tetragonal CaBiO₂At (I4mm) by r2SCAN+SOC -> r2SCAN band gap with spin-orbit coupling 0.84 eV